{"compound": "the aqueous cleavage of the Si-N bond of SiF3-NHSi(OH)3 (a cluster model of silicon nitride) by acid hydrolysis with H3O⁺", "system": "3 further explicit waters, etchant at 1 mol/L, associative path", "method": "r2SCAN-D4/SMD//B3LYP-D4", "remark": "this method missed its lab check; the change with temperature is unreliable; ωB97M-V's Si-N barriers are far below those from measured etch rates", "log₁₀(k_TST/s⁻¹) per bond (80 °C, [etchant] = 1 M)": 3.6, "log₁₀(k_TST/s⁻¹) per bond (160 °C, [etchant] = 1 M)": 3.3}
{"compound": "HO2⁻ cleavage of the Si–N bond in Si(OH)3–NHSi(OH)3 (Si3N4 cluster model) in aqueous solution, without O–O bond scission", "system": "with 3 extra explicit water molecules and 1 M etchant, via an associative route", "method": "PBE0-D3(BJ)/SMD//B3LYP-D4", "remark": "this method missed its lab check; the change with temperature is unreliable; ωB97M-V's Si-N barriers are far below those from measured etch rates", "log₁₀(k_TST/s⁻¹) per bond (80 °C, [etchant] = 1 M)": 5.6}
{"compound": "aqueous-phase scission of the tantalum–oxygen bond in TaO(OH)2-OTaO(OH)2 (a molecular model for Ta2O5) by the HF2⁻ ion", "system": "1 extra explicit water, etchant concentration 1 mol dm⁻³, route on which the metal binds the new group first", "method": "LC-ωPBE-D3(BJ)/SMD//B3LYP-D4", "remark": "this method missed its lab check; the change with temperature is unreliable; the metal has fewer neighbors than in many solids, so may react far more easily than its film; the metal may hold too few waters; with so few waters the barrier may be far off; ωB97M-V's barriers on metals are below measured ones; forms with a further bridge, which can be much lower, were left out", "log₁₀(k_TST/s⁻¹) per bond (80 °C, [etchant] = 1 M)": 3.5}
{"compound": "aqueous-phase scission of the hafnium–oxygen bond in HfF3-OHf(OH)3 (a molecular model for HfO2) by the HF2⁻ ion", "system": "3 additional explicit waters, etchant concentration 1 mol/L, via initial coordination of the entering group to the metal", "method": "ωB97M-V/C-PCM//B3LYP-D4", "remark": "this method missed its lab check; the change with temperature is unreliable; the metal has fewer neighbors than in many solids, so may react far more easily than its film; the metal may hold too few waters; ωB97M-V's barriers on metals are below measured ones; forms with a further bridge, which can be much lower, were left out", "log₁₀(k_TST/s⁻¹) per bond (80 °C, [etchant] = 1 M)": 4.3}
{"compound": "reaction of the silicon oxynitride model cluster Si(NH2)3-OSiH3 with aqueous H2F3⁻ to break the Si–O bond", "system": "with 3 extra explicit water molecules and 1 M etchant, via an associative route", "method": "PBE0-D3(BJ)/SMD//B3LYP-D4", "remark": "this method missed its lab check; the change with temperature is unreliable; probably overstates the barrier, as another protonated group would leave first", "log₁₀(k_TST/s⁻¹) per bond (80 °C, [etchant] = 1 M)": 0.5}
{"compound": "Si–Ge bond cleavage in SiF3-Ge(GeH3)3 (a cluster model of SiGe) by F⁻ in aqueous solution", "system": "with 3 extra explicit water molecules and 1 M etchant, via an associative route", "method": "PBE0-D3(BJ)/SMD//B3LYP-D4", "remark": "this method missed its lab check; the change with temperature is unreliable; rough, as its top isn't a saddle; ωB97M-V's barriers for Ge and SiGe are far above those from measured etch rates", "log₁₀(k_TST/s⁻¹) per bond (80 °C, [etchant] = 1 M)": 5.9}
{"compound": "zinc–oxygen bond breaking in Zn(OH)(H2O)2–OZn(OH)(H2O)2 on reaction with H2SO4 in water (cluster model of an oxide of indium, gallium, zinc or tin, for example IGZO or ITO)", "system": "3 extra explicit H2O, [preassociated etchant] = 1 M, via initial coordination of the entering group to the metal", "method": "ωB97M-V/C-PCM//B3LYP-D4", "remark": "this method missed its lab check; the metal has fewer neighbors than in many solids, so may react far more easily than its film; the metal may hold too few waters; ωB97M-V's barriers on metals are below measured ones; forms with a further bridge, which can be much lower, were left out", "log10(k_Eyring/s⁻¹) per bond at 25 °C with 1 mol/L pre-associated etchant": 7.0}
{"compound": "Si-O bond-breaking step in wet etching of SiO2 (modeled by the Si(OH)2F-OSi(OH)3 cluster) by liquid water", "system": "1 extra explicit H2O, pure water, associative mechanism", "method": "ωB97M-V/C-PCM//B3LYP-D4", "remark": "this method missed its lab check; the change with temperature is unreliable", "log10(k_Eyring/s⁻¹) per bond at 80 °C in pure water": -0.5, "log10(k_Eyring/s⁻¹) per bond at 160 °C in pure water": 0.2}
{"compound": "water-induced Si–Si bond scission in the SiF3-SiH2F cluster model of silicon in aqueous solution", "system": "associative route in pure H₂O, 3 explicit waters in addition to the reactants", "method": "ωB97M-V/C-PCM//B3LYP-D4", "remark": "this method missed its lab check; the change with temperature is unreliable", "log10(k_Eyring/s⁻¹) per bond at 80 °C in pure water": -2.2, "log10(k_Eyring/s⁻¹) per bond at 160 °C in pure water": -0.9}
{"compound": "Si–O bond cleavage in SiF3-OSiH3 (a cluster model of SiO2) by F⁻ in aqueous solution", "system": "with 6 extra explicit water molecules and 1 M etchant, via an associative route", "method": "PBE0-D3(BJ)/SMD//B3LYP-D4", "remark": "this method missed its lab check; the change with temperature is unreliable", "log₁₀(k_TST/s⁻¹) per bond (80 °C, [etchant] = 1 M)": 8.4}
{"compound": "aqueous oxidation of the Si-H bond of SiH-H on an edge of a ten-atom cage cut from silicon and capped with H, as on a (100) face (a cluster model of silicon) by peracetic acid with HF", "system": "3 extra waters included explicitly, relative to the preassociated etchant at 1 M, single-step oxidation path", "method": "r2SCAN-D4/SMD//B3LYP-D4", "remark": "this method missed its lab check; the change with temperature is unreliable; another saddle is lower in this method", "log10(k_Eyring/s⁻¹) per bond at 80 °C with 1 mol/L pre-associated etchant": -0.7}
{"compound": "oxidation of the Si–Ge bond in SiH(GeH3)(OH)-GeH3 (a cluster model of SiGe) by aqueous H2O2 in the presence of HF", "system": "extra explicit H2O: 3, etchant: 1 M and preassociated, oxidation: multistep", "method": "PBE0-D3(BJ)/SMD//B3LYP-D4", "remark": "this method missed its lab check; the change with temperature is unreliable; ωB97M-V's barriers for Ge and SiGe are far above those from measured etch rates", "log10(k_Eyring/s⁻¹) per bond at 80 °C with 1 mol/L pre-associated etchant": 0.0}
{"compound": "the aqueous cleavage of the Si-N bond of SiH(OH)2-NHSiH3 (a cluster model of silicon nitride) by HF with H3O⁺", "system": "3 further explicit waters, etchant at 1 mol/L, its parts already together, associative path", "method": "ωB97M-V/C-PCM//B3LYP-D4", "remark": "this method missed its lab check; the change with temperature is unreliable; ωB97M-V's Si-N barriers are far below those from measured etch rates", "log10(k_Eyring/s⁻¹) per bond at 80 °C with 1 mol/L pre-associated etchant": 8.7}
{"compound": "F⁻-mediated oxidation of the Si-H linkage of cluster SiH2(GeH3)-H (SiGe model) by H2O2 in H2O", "system": "extra explicit H2O: 3, etchant: 1 M and preassociated, oxidation: multistep", "method": "PBE0-D3(BJ)/SMD//B3LYP-D4", "remark": "this method missed its lab check; the change with temperature is unreliable", "log10(k_Eyring/s⁻¹) per bond at 80 °C with 1 mol/L pre-associated etchant": -4.8}
{"compound": "rupture of the Ge–O linkage of GeF3–OSi(OH)3 (a molecular model of germanium silicate) on reaction with H3PO4 in water", "system": "with 3 extra explicit water molecules and 1 M etchant, via an associative route", "method": "ωB97M-V/C-PCM//B3LYP-D4", "remark": "this method missed its lab check; the change with temperature is unreliable", "log₁₀(k_TST/s⁻¹) per bond (80 °C, [etchant] = 1 M)": 3.0, "log₁₀(k_TST/s⁻¹) per bond (160 °C, [etchant] = 1 M)": 4.7}
{"compound": "the aqueous cleavage of the In-O bond of In(OH)2(H2O)-OSn(OH)3 (a cluster model of an oxide of In, Ga, Zn or Sn, such as IGZO or ITO) by F⁻", "system": "3 further explicit waters, etchant at 1 mol/L, a path on which the metal first binds the new group", "method": "LC-ωPBE-D3(BJ)/SMD//B3LYP-D4", "remark": "this method missed its lab check; the change with temperature is unreliable; the metal has fewer neighbors than in many solids, so may react far more easily than its film; the metal may hold too few waters; ωB97M-V's barriers on metals are below measured ones; forms with a further bridge, which can be much lower, were left out", "log₁₀(k_TST/s⁻¹) per bond (80 °C, [etchant] = 1 M)": 6.9}
{"compound": "the aqueous cleavage of the Al-N bond of Al(NH2)2(NH3)-NHAl(NH2)2(NH3) (a cluster model of AlN) by HCl", "system": "3 further explicit waters, etchant at 1 mol/L, its parts already together, direct path with no adduct", "method": "r2SCAN-D4/SMD//B3LYP-D4", "remark": "this method missed its lab check; the change with temperature is unreliable; the metal has fewer neighbors than in many solids, so may react far more easily than its film; the metal may hold too few waters; ωB97M-V's barriers on metals are below measured ones; forms with a further bridge, which can be much lower, were left out", "log10(k_Eyring/s⁻¹) per bond at 80 °C with 1 mol/L pre-associated etchant": -2.4}
{"compound": "Sn(OH)3-NHSn(OH)3 + HF2⁻ reaction in water (Sn–N cleavage, cluster model of an oxidized Sn nitride surface)", "system": "3 additional explicit waters, etchant concentration 1 mol/L, via initial coordination of the entering group to the metal", "method": "ωB97M-V/C-PCM//B3LYP-D4", "remark": "this method missed its lab check; the change with temperature is unreliable; the metal has fewer neighbors than in many solids, so may react far more easily than its film; the metal may hold too few waters; ωB97M-V's barriers on metals are below measured ones; forms with a further bridge, which can be much lower, were left out", "log₁₀(k_TST/s⁻¹) per bond (80 °C, [etchant] = 1 M)": 2.1}
{"compound": "breaking of the Si-Ge bond in a cluster model of SiGe, SiH2(GeH3)-GeH3, on reaction with HF in the aqueous phase", "system": "cluster-continuum, 1 added explicit waters, etchant at 1 M, addition–elimination via an adduct", "method": "ωB97M-V/C-PCM//B3LYP-D4", "remark": "this method missed its lab check; the change with temperature is unreliable; ωB97M-V's barriers for Ge and SiGe are far above those from measured etch rates", "log₁₀(k_TST/s⁻¹) per bond (80 °C, [etchant] = 1 M)": -12.1}
{"compound": "Si-Si bond cleavage by aqueous HF in the SiF3-Si(SiH3)(GeH3)2 cluster model of SiGe", "system": "with 3 extra explicit water molecules and 1 M etchant, via an associative route", "method": "ωB97M-V/C-PCM//B3LYP-D4", "remark": "this method missed its lab check; the change with temperature is unreliable; B3LYP-D4 and ωB97M-V disagree, so the saddle may be misplaced; a lower path may exist", "log₁₀(k_TST/s⁻¹) per bond (80 °C, [etchant] = 1 M)": -2.5}
{"compound": "aqueous cleavage of the Si-O bond of Si(OSiH3)2(SiH3)-OSiH3 (a cluster model of silicon's native oxide) by H3PO4", "system": "with 3 extra explicit water molecules and 1 M etchant, via an associative route", "method": "ωB97M-V/C-PCM//B3LYP-D4", "remark": "this method missed its lab check; the change with temperature is unreliable", "log₁₀(k_TST/s⁻¹) per bond (80 °C, [etchant] = 1 M)": -1.6, "log₁₀(k_TST/s⁻¹) per bond (160 °C, [etchant] = 1 M)": -1.2}
{"compound": "aqueous-phase Hf–O bond breaking by HF in the Hf(OH)3-OZr(OH)3 cluster modelling doped or mixed-composition HfO2", "system": "3 additional explicit waters, etchant concentration 1 mol/L, via initial coordination of the entering group to the metal", "method": "LC-ωPBE-D3(BJ)/SMD//B3LYP-D4", "remark": "this method missed its lab check; the change with temperature is unreliable; the metal has fewer neighbors than in many solids, so may react far more easily than its film; the metal may hold too few waters; ωB97M-V's barriers on metals are below measured ones; forms with a further bridge, which can be much lower, were left out", "log₁₀(k_TST/s⁻¹) per bond (80 °C, [etchant] = 1 M)": 5.0}
{"compound": "the aqueous cleavage of the Zr-N bond of Zr(OH)3-NHZr(OH)3 (a cluster model of the oxidised surface of a nitride of Zr) by H3PO4", "system": "3 further explicit waters, etchant at 1 mol/L, a path on which the metal first binds the new group", "method": "LC-ωPBE-D3(BJ)/SMD//B3LYP-D4", "remark": "this method missed its lab check; the change with temperature is unreliable; the metal has fewer neighbors than in many solids, so may react far more easily than its film; the metal may hold too few waters; ωB97M-V's barriers on metals are below measured ones; forms with a further bridge, which can be much lower, were left out", "log₁₀(k_TST/s⁻¹) per bond (80 °C, [etchant] = 1 M)": 2.9}
{"compound": "the aqueous cleavage of the Si-C bond of SiF3-CH2F (a cluster model of a low-k film, as made or after a plasma) by acid hydrolysis with H3O⁺", "system": "3 further explicit waters, etchant at 1 mol/L, associative path", "method": "LC-ωPBE-D3(BJ)/SMD//B3LYP-D4", "remark": "this method missed its lab check; the change with temperature is unreliable; probably too high, as the hydronium must stay beside the bond", "log₁₀(k_TST/s⁻¹) per bond (80 °C, [etchant] = 1 M)": -14.0, "log₁₀(k_TST/s⁻¹) per bond (160 °C, [etchant] = 1 M)": -11.0}
{"compound": "NH3-aided aqueous reaction of water with the SiO2 model cluster Si(OH)F2-OSi(OH)3 that breaks the Si–O bond", "system": "with 3 extra explicit water molecules and 1 M etchant, via an associative route", "method": "PBE0-D3(BJ)/SMD//B3LYP-D4", "remark": "this method missed its lab check; the change with temperature is unreliable", "log₁₀(k_TST/s⁻¹) per bond (80 °C, [etchant] = 1 M)": 5.1}
{"compound": "the aqueous oxidation of the Si-Ge bond of SiH(OH)2-GeH3 (a cluster model of SiGe) by H2O2 with HCl", "system": "3 further explicit waters, etchant at 1 mol/L, its parts already together, multistep oxidation", "method": "PBE0-D3(BJ)/SMD//B3LYP-D4", "remark": "this method missed its lab check; the change with temperature is unreliable; ωB97M-V's barriers for Ge and SiGe are far above those from measured etch rates", "log10(k_Eyring/s⁻¹) per bond at 80 °C with 1 mol/L pre-associated etchant": 0.7}
{"compound": "H3PO4 attack on the Si-O bond of Si((CH2)3NH2)(OH)2-OSiH3 in water (cluster model of a low-k dielectric or a silane monolayer)", "system": "with 3 extra explicit water molecules and 1 M etchant, via an associative route", "method": "PBE0-D3(BJ)/SMD//B3LYP-D4", "remark": "this method missed its lab check; the change with temperature is unreliable", "log₁₀(k_TST/s⁻¹) per bond (80 °C, [etchant] = 1 M)": 4.2, "log₁₀(k_TST/s⁻¹) per bond (160 °C, [etchant] = 1 M)": 5.6}
{"compound": "aqueous scission of the scandium–oxygen bond in Sc(OH)F(H2O)-OSc(OH)2(H2O) (a molecular model for Sc2O3) by HF in the presence of H3O⁺", "system": "3 extra explicit H2O, [preassociated etchant] = 1 M, via initial coordination of the entering group to the metal", "method": "r2SCAN-D4/SMD//B3LYP-D4", "remark": "this method missed its lab check; the change with temperature is unreliable; another path, with a much lower barrier, may be taken instead; the metal has fewer neighbors than in many solids, so may react far more easily than its film; the metal may hold too few waters; ωB97M-V's barriers on metals are below measured ones; forms with a further bridge, which can be much lower, were left out", "log10(k_Eyring/s⁻¹) per bond at 80 °C with 1 mol/L pre-associated etchant": 6.9}
{"compound": "the aqueous cleavage of the Hf-O bond of HfF3-OHf(OH)3 (a cluster model of HfO2) by water", "system": "3 further explicit waters, in pure water, hydrolysis", "method": "LC-ωPBE-D3(BJ)/SMD//B3LYP-D4", "remark": "this method missed its lab check; the change with temperature is unreliable; the metal has fewer neighbors than in many solids, so may react far more easily than its film; the metal may hold too few waters; ωB97M-V's barriers on metals are below measured ones; forms with a further bridge, which can be much lower, were left out", "log10(k_Eyring/s⁻¹) per bond at 80 °C in pure water": 3.1, "log10(k_Eyring/s⁻¹) per bond at 160 °C in pure water": 5.0}
{"compound": "Si etch reaction in which HF2⁻(aq) accompanied by NH4⁺(aq) cleaves the Si-Si bond of the model cluster SiH(SiH3)(OH)-SiH3", "system": "associative reaction path, 1 M etchant as a preformed complex, 3 added explicit waters", "method": "PBE0-D3(BJ)/SMD//B3LYP-D4", "remark": "this method missed its lab check; the change with temperature is unreliable", "log10(k_Eyring/s⁻¹) per bond at 80 °C with 1 mol/L pre-associated etchant": -0.8}
{"compound": "the aqueous cleavage of the Si-N bond of SiF3-NHSi(CH3)3 (a cluster model of SiCN) by HF", "system": "3 further explicit waters, etchant at 1 mol/L, associative path", "method": "PBE0-D3(BJ)/SMD//B3LYP-D4", "remark": "this method missed its lab check; the change with temperature is unreliable; ωB97M-V's Si-N barriers are far below those from measured etch rates", "log₁₀(k_TST/s⁻¹) per bond (80 °C, [etchant] = 1 M)": 3.6}
{"compound": "aqueous cleavage of the Si-O bond of SiF-O at a corner of the cube Si8O12, whose other corners bear H (a cluster model of SiO2) by water", "system": "associative route in pure H₂O, 3 explicit waters in addition to the reactants", "method": "LC-ωPBE-D3(BJ)/SMD//B3LYP-D4", "remark": "this method missed its lab check; the change with temperature is unreliable", "log10(k_Eyring/s⁻¹) per bond at 80 °C in pure water": 2.3, "log10(k_Eyring/s⁻¹) per bond at 160 °C in pure water": 2.9}